DFT results

| Formula | Space group | System | Functional | Volume [Å³/atom] |
|---|---|---|---|---|
| ZnGaAlS2O2 | C2, #5 | +2% (001) biaxial strain | DFT (r2SCAN) | 17 |
| TiRuTe | F-43m, #216 | - | DFT (r2SCAN) | 19 |
| TaHfMoP3 | R3, #146 | - | DFT (r2SCAN) | 16 |
| CTi2 | P-3m1, #164 | - | optB86b-vdW | 13 |
| LaScPt2Zn | I-4m2, #119 | - | DFT (r2SCAN) | 21 |
| BeMg3STe3 | R3m, #160 | - | DFT-PBEsol | 27 |
| ordered CdS0.2Se0.8 | R3m, #160 | - | DFT-PBEsol | 27 |
| Zr4PN3 | Pm-3m | - | PET-OMAD-S (machine-learned potential) | 13 |